Simulation summary

Q: What does r²SCAN-D4//ωB97X-D3(BJ) give for gaseous In(iPr)2 (name: diisopropylindium) (remark: not checked against measurements)?
A: The IE_v is 6.35 eV, the ionization energy (adiabatic) is 5.61 eV, the EA_vert is 0.80 eV, the adiabatic electron affinity is 1.29 eV and the negative-ion vertical detachment energy is 1.45 eV.

Task: estimate the B2GP-PLYP-D3(BJ)//ωB97X-D3(BJ) result for gaseous [ZnCl2]2 (name: zinc dichloride dimer).
Answer: IE_v 11.35 eV

Task: estimate the ωB97M-V//ωB97X-D3(BJ) result for gaseous SiH2(OEt)2 (name: diethoxysilane) (remark: not checked against measurements).
Answer: IE_v 10.39 eV and ionization energy (adiabatic) 9.63 eV

Task: estimate the B2GP-PLYP-D3(BJ)//ωB97X-D3(BJ) result for gaseous MoOCl (name: chlorooxomolybdenum) (remark: not checked against measurements).
Answer: IE_v 8.36 eV, ionization energy (adiabatic) 8.21 eV and EA_vert 1.39 eV

Task: estimate the B2GP-PLYP-D3(BJ)//ωB97X-D3(BJ) result for gaseous Nb(NtBu) (name: (tert-butylimido)niobium) (remark: not checked against measurements; spin-contaminated).
Answer: IE_v 6.43 eV, EA_vert 0.72 eV, adiabatic electron affinity 0.77 eV and negative-ion vertical detachment energy 0.77 eV

Task: estimate the ωB97M-V//ωB97X-D3(BJ) result for gaseous Ta(NtBu)(NEt2)3 (name: (tert-butylimido)tris(diethylamido)tantalum (TBTDET)) (remark: not checked against measurements).
Answer: IE_v 7.31 eV and ionization energy (adiabatic) 6.90 eV

Task: estimate the B2GP-PLYP-D3(BJ)//ωB97X-D3(BJ) result for gaseous MnO2 (name: manganese dioxide) (remark: the double hybrid and the other functionals disagree; spin-contaminated; an electronic state is unsure).
Answer: IE_v 11.50 eV

Q: What does B2GP-PLYP-D3(BJ)//ωB97X-D3(BJ) give for gaseous Rh(acac)(cod) (name: (acetylacetonato)(1,5-cyclooctadiene)rhodium) (remark: not checked against measurements)?
A: The IE_v is 7.33 eV and the ionization energy (adiabatic) is 7.17 eV.

Task: estimate the CCSD(T)//ωB97X-D3(BJ) result for gaseous C3F6 (name: hexafluoropropene).
Answer: IE_v 11.19 eV, ionization energy (adiabatic) 10.56 eV and adiabatic electron affinity 0.22 eV

Task: estimate the CCSD(T)//ωB97X-D3(BJ) result for gaseous TaI2 (name: tantalum diiodide) (remark: not checked against measurements; a ground state's spin is unsure).
Answer: IE_v 7.49 eV, ionization energy (adiabatic) 7.37 eV and adiabatic electron affinity 1.88 eV

Q: What does B2GP-PLYP-D3(BJ)//ωB97X-D3(BJ) give for gaseous SiF(OMe) (name: fluoro(methoxo)silicon) (remark: not checked against measurements)?
A: The IE_v is 10.06 eV and the ionization energy (adiabatic) is 9.39 eV.

Q: What does B2GP-PLYP-D3(BJ)//ωB97X-D3(BJ) give for gaseous InMe2(SH) (name: dimethyl(sulfanyl)indium) (remark: not checked against measurements)?
A: The IE_v is 9.17 eV, the ionization energy (adiabatic) is 8.51 eV, the adiabatic electron affinity is 0.57 eV and the negative-ion vertical detachment energy is 1.39 eV.

Q: What does B2GP-PLYP-D3(BJ)//ωB97X-D3(BJ) give for gaseous MoO(Me-amd) (name: (N,N'-dimethylacetamidinato)oxomolybdenum) (remark: not checked against measurements)?
A: The IE_v is 6.51 eV, the ionization energy (adiabatic) is 6.16 eV and the EA_vert is 0.06 eV.

Task: estimate the PBE0-D3(BJ)//ωB97X-D3(BJ) result for gaseous PhNHMe (name: N-methylaniline).
Answer: IE_v 7.47 eV and ionization energy (adiabatic) 7.22 eV

Q: What does B2GP-PLYP-D3(BJ)//ωB97X-D3(BJ) give for gaseous Se(OH)2 (name: dihydroxoselenium) (remark: not checked against measurements)?
A: The IE_v is 9.14 eV, the ionization energy (adiabatic) is 8.73 eV, the adiabatic electron affinity is 0.73 eV and the negative-ion vertical detachment energy is 2.64 eV.

Q: What does B2GP-PLYP-D3(BJ)//ωB97X-D3(BJ) give for gaseous Si(CF3)3 (name: tris(trifluoromethyl)silicon) (remark: not checked against measurements)?
A: The IE_v is 10.40 eV, the adiabatic IE with rearrangement upon ionization is 6.30 eV, the EA_vert is 2.74 eV and the negative-ion vertical detachment energy is 4.27 eV.

Q: What does CCSD(T)//ωB97X-D3(BJ) give for gaseous SiMe(NC4H8) (name: methyl(pyrrolidino)silicon) (remark: not checked against measurements)?
A: The IE_v is 7.89 eV and the ionization energy (adiabatic) is 7.49 eV.

Q: What does PBE0-D3(BJ)//ωB97X-D3(BJ) give for gaseous TeHBr (name: bromohydridotellurium) (remark: not checked against measurements)?
A: The IE_v is 8.71 eV, the ionization energy (adiabatic) is 8.68 eV, the EA_vert is 0.89 eV, the adiabatic electron affinity is 1.87 eV and the negative-ion vertical detachment energy is 2.72 eV.

Q: What does ωB97M-V//ωB97X-D3(BJ) give for gaseous MoCl5(NHMe) (name: pentachloro(methylamido)molybdenum) (remark: not checked against measurements)?
A: The IE_v is 10.07 eV.

Task: estimate the ωB97M-V//ωB97X-D3(BJ) result for gaseous CoHCl2 (name: dichlorohydridocobalt) (remark: not checked against measurements).
Answer: IE_v 10.48 eV, adiabatic IE with rearrangement upon ionization 8.09 eV, EA_vert 2.63 eV and adiabatic electron affinity 3.40 eV

Task: estimate the B2GP-PLYP-D3(BJ)//ωB97X-D3(BJ) result for gaseous InMe(OtBu) (name: (tert-butoxo)(methyl)indium) (remark: not checked against measurements).
Answer: IE_v 7.18 eV, ionization energy (adiabatic) 6.27 eV, EA_vert 1.32 eV, adiabatic electron affinity 1.73 eV and negative-ion vertical detachment energy 1.93 eV

Q: What does CCSD(T)//ωB97X-D3(BJ) give for gaseous IrO2Cl (name: chlorodioxoiridium) (remark: not checked against measurements)?
A: The IE_v is 10.52 eV, the ionization energy (adiabatic) is 10.41 eV, the EA_vert is 1.95 eV, the adiabatic electron affinity is 2.51 eV and the negative-ion vertical detachment energy is 2.97 eV.

Q: What does CCSD(T)//ωB97X-D3(BJ) give for gaseous OsOCl3 (name: trichlorooxoosmium) (remark: not checked against measurements)?
A: The IE_v is 9.44 eV, the ionization energy (adiabatic) is 9.27 eV, the EA_vert is 2.99 eV, the adiabatic electron affinity is 3.34 eV and the negative-ion vertical detachment energy is 3.42 eV.

Q: What does ωB97M-V//ωB97X-D3(BJ) give for gaseous P2H4 (name: diphosphane)?
A: The IE_v is 9.73 eV.